Simulation summary

According to r²SCAN, Ba2Os2O7 (space group Fd-3m) (remark: doubtful) has a formation energy of -1.73 eV atom⁻¹. According to r2SCAN+rVV10, Ge$_2$SeTe (space group Cm, no. 8) has a formation energy of -0.06 eV atom⁻¹. According to AM05, InCoGaF$_6$ (space group C2, no. 5) (remark: doubtful: it includes the strain energy of another functional's geometry) has a formation energy of -2.07 eV atom⁻¹. According to vdW-DF-C09, Ba$_2$CdO$_3$ (space group I4/mmm, no. 139) has a formation energy of -2.39 eV atom⁻¹. At the r²SCAN level, MgHgZn$_3$S$_5$ (space group Imm2, no. 44) shows a formation energy of -0.94 eV atom⁻¹. According to MACE-MPA-0 (machine-learned potential), NbRu$_2$Al (space group P4/mmm, no. 123) has a formation energy of -0.57 eV atom⁻¹. According to LDA, La2SbTe (space group Cmme) has a formation energy of -1.50 eV atom⁻¹. At the GGA-PBEsol level, CeNiSi (space group I4$_1$md, no. 109) shows a formation energy of -0.72 eV atom⁻¹. At the MACE-MPA-0 (machine-learned potential) level, an atomically thin sheet of Sn$_2$ZrS$_6$ shows a formation energy of -0.73 eV atom⁻¹. At the PBEsol+D3(BJ) level, Li5PO5 (space group C2/m) (remark: doubtful: it includes the strain energy of another functional's geometry) shows a formation energy of -2.10 eV atom⁻¹. According to MACE-MPA-0 (machine-learned potential), Cd$_3$PbTe$_4$ (space group P-43m, no. 215) has a formation energy of -0.39 eV atom⁻¹. At the LDA level, Cd4N2Se (space group Cmcm) (remark: doubtful: it includes the strain energy of another functional's geometry) shows a formation energy of 0.06 eV atom⁻¹. According to LAK, WMoRuNi (space group Pmm2, no. 25) (remark: doubtful: it includes the strain energy of another functional's geometry) has a formation energy of 0.16 eV atom⁻¹. According to r2SCAN+D4, In2BiS (space group R-3m) has a formation energy of -0.22 eV atom⁻¹. At the RPA@r2SCAN level, TaGe (space group F-43m, no. 216) shows a formation energy of 1.08 eV atom⁻¹. According to RPA@r2SCAN, CdZrSi$_2$O$_7$ (space group C2, no. 5) has a formation energy of -2.93 eV atom⁻¹. At the r2SCAN+D3(BJ) level, Bi4Ti3O12 (space group I4/mmm) shows a formation energy of -2.31 eV atom⁻¹. According to SevenNet-0 (machine-learned potential), CsBaH$_3$ (space group Pm-3m, no. 221) has a formation energy of -0.38 eV atom⁻¹. According to GGA-PBEsol, Hg$_3$HfSe$_2$Br$_6$ (space group P2$_1$/c, no. 14) has a formation energy of -0.90 eV atom⁻¹. At the MACE-MPA-0 (machine-learned potential) level, Ti$_3$S$_5$ (space group C2/c, no. 15) shows a formation energy of -1.33 eV atom⁻¹. According to rSCAN, Pt$_7$Sb (space group Fm-3m, no. 225) (remark: doubtful: it includes the strain energy of another functional's geometry) has a formation energy of -0.11 eV atom⁻¹. According to r2SCAN+D3(BJ)-ATM, Ca$_6$Tl$_2$O (space group Fm-3m, no. 225) has a formation energy of -0.99 eV atom⁻¹. At the HSE06 level, Cs$_3$Rb$_3$Bi$_2$ (space group P3m1, no. 156) shows a formation energy of -0.40 eV atom⁻¹. According to GGA-PBEsol, Mg4Pd3Cu (space group Cmmm) has a formation energy of -0.54 eV atom⁻¹. At the RPA@r2SCAN level, Sc3TaCo4 (space group P4/mmm) shows a formation energy of -0.24 eV atom⁻¹. According to optPBE-vdW, In$_2$AsPS$_6$ (space group Pmmn, no. 59) has a formation energy of -0.28 eV atom⁻¹. At the vdW-DF-C09 level, Ba$_4$YSbO$_8$ (space group Cmmm, no. 65) (remark: doubtful: it includes the strain energy of another functional's geometry) shows a formation energy of -2.94 eV atom⁻¹. According to optB86b-vdW, Ir$_3$Al$_3$Si (space group R-3m, no. 166) (remark: doubtful: it includes the strain energy of another functional's geometry) has a formation energy of -0.65 eV atom⁻¹. At the MS2 level, Ag$_3$VSSe$_3$ (space group R3m, no. 160) (remark: doubtful: it includes the strain energy of another functional's geometry) shows a formation energy of -0.28 eV atom⁻¹. At the rev-vdW-DF2 level, Ga$_2$SeS (space group P2$_1$/m, no. 11) shows a formation energy of -0.64 eV atom⁻¹. At the r2SCAN+D3(BJ) level, Ca$_2$Al$_2$S$_2$Se$_3$ (space group P-3m1, no. 164) shows a formation energy of -1.67 eV atom⁻¹. According to SCAN+rVV10, CdMgS$_2$ (space group I-42d, no. 122) has a formation energy of -1.24 eV atom⁻¹.